Simulation summary

crystal	symmetry	functional	surface formation energy [J m-2]
Cd2Ir2O7 pyrochlore (110)	-	r2SCAN+rVV10	1.71
Mg2Mn2Nb2O9 (01-14)	P-3c1	r2SCAN	1.15